When ZrCrN2 (P4/mmm, #123) is calculated with DFT-PBE, the mass density is 6.526 g/cm³, the average nearest-neighbor distance is 2.203 Å, the lattice parameter a is 3.145 Å, the unit-cell edge length c is 4.406 Å and the avg. NN distance at the Cr site (6 neighbors) is 2.217 Å.
We ran DFT (r2SCAN) on ZrGa3 (Pm-3m) and found that its mass density is 7.281 g/cm³, its average nearest-neighbor distance is 2.893 Å, its lattice parameter a is 4.092 Å and its avg. NN distance at the Zr site (12 neighbors) is 2.893 Å.
When Ce3SnO8 (P4/mmm, #123) is calculated with DFT-PBE, the mass density is 7.035 g/cm³, the average nearest-neighbor distance is 2.324 Å, the lattice parameter a is 3.815 Å, the unit-cell edge length c is 10.82 Å and the avg. NN distance at the Sn site (8 neighbors) is 2.290 Å.
We ran DFT-PBEsol on L12 MnPt3 (Pm-3m) (spins alternating (110) planes) and found that its mass density is 18.28 g/cm³ and its average nearest-neighbor distance is 2.739 Å.